Calculated properties

At the RPBE + dilute-defect thermodynamics with r2SCAN vibrations level, the Si_Mo defect in tetragonal MoSi2 (I4/mmm) (remark: not checked against measurements; may not be converged with the cell's size) shows a log10 of the equilibrium defect site fraction (per lattice site) at 400 °C, on-stoichiometry of -24.4, a lg cd at thermal equilibrium, 400 °C, +0.2 at.% Mo off stoichiometry, cd per lattice site of -53.6 and a lg cd at thermal equilibrium, 400 °C, +0.2 at.% Si off stoichiometry, cd per lattice site of -5.5.